Simulation summary

Compound  System  Theory  Remark  Result
OH-terminated amorphous Al2O3 (7.2 OH nm⁻²)  reaction O-H* + MoOF4 → O-MoOF3* + HF, surface cell area 1.11 nm²  rev-vdW-DF2//r²SCAN+rVV10  not checked against measurements; one patch of a glass that a learned potential made; other bonds change too; the slab has a lower form  adsorbed-product state energy with respect to the isolated reactants -1.30 eV; reaction energy from the separated reactants to the separated products -0.93 eV; by-product desorption energy 0.37 eV
dissociation step *COOH → *CO + *OH on the (321) facet of Mo  -  rev-vdW-DF2  not checked against measurements  reaction energy E_rxn, non-interacting separate adsorbates -1.65 eV
H-covered AlN(0001)-2×2 with N adatoms  reaction Mg(C5H5)2(g) + H* → MgC5H5* + C5H6(g) (exchange with a surface group; the molecule's C atom bonds to the surface group's H atom, and the rest of the molecule stays on the surface) at a surface N adatom, 1.00 nm² cell  rev-vdW-DF2//r²SCAN+rVV10  not checked against measurements  reaction energy from separated reactants to separated products 0.48 eV; E_rxn with the gaseous product still adsorbed, relative to the separated reactants -0.06 eV; product desorption energy 0.55 eV
the reaction CHCHCCH* → CHCCHC* + H* on Ir(211)  -  rev-vdW-DF2  not checked against measurements  reaction energy E_rxn, non-interacting separate adsorbates -0.02 eV
bare (0001) face of ruthenium  reaction AlMe2(OiPr) → AlMe(OiPr)* + Me* (AlMe2(OiPr) = isopropoxodimethylaluminium), surface cell area 1.01 nm²  rev-vdW-DF2//r²SCAN+rVV10  not checked against measurements  ΔE, separated reactants → adsorbed products, annealed surface -2.71 eV
OH-terminated amorphous HfO2 (6.7 OH nm⁻²)  reaction [C5HF6O2]* + HfCp(NMe2)3 → NMe2* + [C5HF6O2]Hf(C5H5)(NMe2)2* (HfCp(NMe2)3 = (cyclopentadienyl)tris(dimethylamido)hafnium) at a full inhibitor layer of hexafluoroacetylacetone (enol) (bound by Hhfac + OH* → C5HO2F6* + H2O; 2.5 per nm²), less one molecule per cell,, surface cell area 1.19 nm²  rev-vdW-DF2//r²SCAN+rVV10  not checked against measurements; one patch of a glass that a learned potential made; the reference layer relaxed to a lower form  adsorbed-product state energy with respect to the isolated reactants 0.03 eV
AlCl2I(a) → AlClI(a) + Cl(a) on NiAl(110)-Al/Ni  -  r²SCAN+rVV10//rev-vdW-DF2  this method puts whole depositions too far uphill; a pose with a barely broken bond is lower  reaction energy E_rxn, non-interacting separate adsorbates 0.18 eV
amorphous SiO2 dried to 1.4 free OH per nm², with strained Si atoms exposed  reaction PH2(tBu) → C4H10P* + H* (by P-H scission, with the H going to the surface's O, opening one of the surface's Si-O bonds; PH2(tBu) = (tert-butyl)phosphine), surface cell area 1.45 nm²  rev-vdW-DF2//r²SCAN+rVV10  not checked against measurements; one patch of a glass that a learned potential made; the slab has a lower form  adsorbed-product state energy with respect to the isolated reactants -1.27 eV
Hf(NH2)Br(a) → Hf(NH2)(a) + Br(a) on HfN(100)-Hf/N  -  r²SCAN+rVV10//rev-vdW-DF2  this method puts whole depositions too far uphill; the program warned about an electronic state  reaction energy E_rxn, non-interacting separate adsorbates 0.86 eV
CH3C(CH)CH2(a) → CH2C(CH)CH2(a) + H(a) on RhAl(110)-Al/Rh  -  rev-vdW-DF2  not checked against measurements  reaction energy E_rxn, non-interacting separate adsorbates 0.34 eV
reaction CN* → C* + N* on Si-terminated tetragonal MoSi2(112)  -  rev-vdW-DF2  not checked against measurements; the surface itself rearranges  reaction energy E_rxn, non-interacting separate adsorbates -0.15 eV
bare (111) face of copper  reaction [C2H5O]* + HfCp(NMe2)3 → NMe2* + [C2H5O]Hf(C5H5)(NMe2)2 (HfCp(NMe2)3 = (cyclopentadienyl)tris(dimethylamido)hafnium) at a full inhibitor layer of ethanol (bound by EtOH → C2H5O* + ½ H2; 4.7 per nm²), surface cell area 1.48 nm²  optB88-vdW//r²SCAN+rVV10  not checked against measurements  adsorbed-product state energy with respect to the isolated reactants -0.30 eV
CH3C(CH2)2NH2* decomposition to CH3C(CH)(CH2)NH2* + H* over Mo/N-terminated β-Mo2N(001)  -  RPBE//rev-vdW-DF2  not checked against measurements  reaction energy E_rxn, non-interacting separate adsorbates 0.12 eV
Al(N(CH3)2)3(ad) + CoCl2(ad) → Al(N(CH3)2)3Cl(ad) + CoCl(ad) on CoAl(110) (Al/Co-terminated)  -  rev-vdW-DF2  this method puts whole depositions too far uphill; the program warned about an electronic state  reaction energy E_rxn, non-interacting separate adsorbates 0.03 eV
amorphous MoO3 with 4.1 OH per nm² (a model of molybdenum's native oxide), carrying the product of Mo(CO)6 → Mo(CO)5* + CO  reaction Mo(CO)5* + H2 → Mo(CO)5(H2) (which leaves the surface), 1.46 nm² cell  r²SCAN+rVV10  not checked against measurements; one patch of a glass that a learned potential made; the precursor's own reaction is doubtful  reaction energy from the separated reactants to the separated products 0.77 eV
reaction CH2CH* + O* → C2H2* + OH* on the W(110) surface  -  optB88-vdW//rev-vdW-DF2  not checked against measurements  reaction energy E_rxn, non-interacting separate adsorbates 0.01 eV
Si(001) 2×1 surface with the first layer replaced by Ge, without co-adsorbates  reaction SiH2Cl* → SiH2* + Cl* (decomposition of an adsorbed fragment; the group's Cl moves to a surface Ge atom that is three or more bonds from its site, and its Si atom bonds to a surface Ge atom that is two bonds from its site) at the two atoms of one dimer (Ge-SiH2Cl and Ge-Cl), 2.36 nm² supercell  rev-vdW-DF2//r²SCAN+rVV10  not checked against measurements; a state with two lone dangling bonds may have a lower, spin-polarized form  energy of the products relative to the reactants 0.62 eV
clean (110)-oriented GaP surface  reaction Bi (adatom) + P (top layer) → Bi (top layer) + P (adatom) (an adatom's exchange into the top layer), 1.25 nm² supercell  RPBE//r²SCAN+rVV10  not checked against measurements  energy of the products relative to the reactants 1.10 eV; reaction energy for forming the product at the most favorable site found 1.05 eV
the reaction CH3N(CH)CH2CH(CH3)O* → CH3N(C)CH2CH(CH3)O* + H* on Ni(111)  -  RPBE//rev-vdW-DF2  not checked against measurements  reaction energy E_rxn, non-interacting separate adsorbates -0.72 eV
the reaction CH3C(CH3)N* → CH3C(CH2)N* + H* on Al-terminated Al3Ta(110)  -  rev-vdW-DF2  not checked against measurements  reaction energy E_rxn, non-interacting separate adsorbates 0.64 eV
conversion of the ring species cyclo[CCHCHCHCHCH]* to cyclo[CCCHCHCHCH]* with release of H* onto Rh(111)  -  r²SCAN+rVV10//rev-vdW-DF2  not checked against measurements; the slab's lower magnetic state isn't used  reaction energy E_rxn, non-interacting separate adsorbates 0.47 eV
Si(110), with one H on each top Si atom  reaction Si-H* + SiHCl3 → Si-SiHCl2* + HCl, 1.25 nm² cell  optB88-vdW//r²SCAN+rVV10  not checked against measurements  adsorbed-product state energy with respect to the isolated reactants 0.42 eV; reaction energy from the separated reactants to the separated products 0.69 eV; reaction energy from the separated reactants to the separated products, with the surface annealed 0.58 eV; by-product desorption energy 0.27 eV
reaction MeCpH* → (MeCp)* + H* on Si-terminated PtSi(011) (axes b < a < c)  MeCpH: 1-methylcyclopentadiene  rev-vdW-DF2  not checked against measurements  reaction energy E_rxn, non-interacting separate adsorbates 0.16 eV
SiH3OC(CH3)(CHC(CH3)(O))(a) → SiH2OC(CH3)(CHC(CH3)(O))(a) + H(a) on cobalt(0001)  -  RPBE//rev-vdW-DF2  not checked against measurements; a lower, chelated state may have been missed  reaction energy E_rxn, non-interacting separate adsorbates -1.29 eV
Ti(NH2)F2(ad) → Ti(HF)(NH)F(ad) on TiN(100) (N/Ti-terminated)  -  optB88-vdW//rev-vdW-DF2  this method puts whole depositions too far uphill  reaction energy E_rxn, non-interacting separate adsorbates 2.20 eV
β-Si3N4(0001) with 6.0 OH/nm² and 6.0 NH/nm²  reaction O-H* + HfCp(NMe2)3 → O-Hf(NMe2)3* + CpH (HfCp(NMe2)3 = (cyclopentadienyl)tris(dimethylamido)hafnium), surface cell area 1.50 nm²  r²SCAN+rVV10  not checked against measurements; the slab has a lower form  reaction energy from the separated reactants to the separated products -0.67 eV
elementary step O2* → 2 O* on CoSi(100) with mixed Co/Si termination  -  r²SCAN+rVV10//rev-vdW-DF2  not checked against measurements; the slab's lower magnetic state isn't used  reaction energy E_rxn, non-interacting separate adsorbates -3.60 eV